Simulation summary

Within optPBE-vdW, ZrFeCoGa [F4̄3m] is found to have a cell volume per atom of 13.9 Å³/atom.

Within DFT-PBEsol, PtCuPS₂ [Cmc2₁] is found to have a polycrystalline shear modulus in the Voigt-Reuss-Hill approximation of 52.05 GPa, a VRH-averaged elastic modulus E of 138.4 GPa, a Poisson's ratio (Hill) of 0.330, a polycrystalline P-wave velocity of 5.325 km s⁻¹, a S-wave velocity of the polycrystalline material of 2.683 km s⁻¹ and a θ_D from elastic constants of 353.7 K.

Within DFT-r2SCAN, TiSi₂O₆ [C2] is found to have a lattice constant a of 9.318 Å, a length of lattice vector b of 4.913 Å, a unit-cell parameter c of 5.636 Å, a D_calc of 2.576 g/cm^3, an average nearest-neighbor distance of 1.640 Å and a β (conventional cell) of 91.03 °.

Within LC-ωPBE, MnAl2TiO6 [R3] (+1% biaxial strain in the (0001) plane, other dimensions held) (remark: not the ground state) is found to have a net magnetization of 0.50 μB/atom.

Zn₂CrS₄ [Aem2] was studied in rev-vdW-DF2, where its D_calc equals 3.535 g/cm^3, its average nearest-neighbor distance equals 2.238 Å, its lattice constant a equals 7.821 Å, its length of lattice vector b equals 7.739 Å and its unit-cell parameter c equals 9.655 Å.

Within DFT-r2SCAN, NaAgTe [Cmme] is found to have an electron effective mass of 0.41 mₑ.

Bi2YS4I [C2/m] was studied in DFT (LDA), where its electron effective mass equals 0.18 mₑ.

Within B3LYP, Zn₄P₆N₁₂S [I4̄3m] is found to have a calculated direct band gap of 6.238 eV.